## neutral K atom interacting with a neutral Ge atom in vacuum, lowest electronic state found, relative to the separated-atom limit
scalar-relativistic LDA results
remark: not checked against measurements
E_int at R = 0.2 Å: 11215.1 eV
E_int at R = 0.25 Å: 6847.1 eV
E_int at R = 0.3 Å: 4423.0 eV
E_int at R = 0.35 Å: 3015.7 eV
E_int at R = 0.4 Å: 2155.6 eV
E_int at R = 0.45 Å: 1582.4 eV

## neutral Cd atom interacting with a neutral Cs atom in vacuum, lowest electronic state found, relative to the separated-atom limit
scalar-relativistic CCSD(T) results
remark: not checked against measurements
E_int at R = 1 Å: 304.4 eV
E_int at R = 1.1 Å: 195.9 eV
E_int at R = 1.2 Å: 128.9 eV
E_int at R = 1.3 Å: 86.80 eV
E_int at R = 1.4 Å: 59.73 eV
E_int at R = 1.5 Å: 41.83 eV

## neutral Be atom interacting with a neutral Ar atom in vacuum, lowest electronic state found, relative to the separated-atom limit
scalar-relativistic PBE0 results
remark: not checked against measurements
E_int at R = 1.3 Å: 8.577 eV
E_int at R = 1.4 Å: 5.935 eV
E_int at R = 1.5 Å: 4.245 eV
E_int at R = 1.6 Å: 3.148 eV
E_int at R = 1.8 Å: 1.901 eV
E_int at R = 2 Å: 1.234 eV

## neutral Co atom interacting with a neutral W atom in vacuum, lowest electronic state found, relative to the separated-atom limit
scalar-relativistic CCSD(T) results
remark: not checked against measurements; lacks spin-orbit coupling, which matters here
E_int at R = 1.6 Å: 2.486 eV
E_int at R = 1.8 Å: -0.537 eV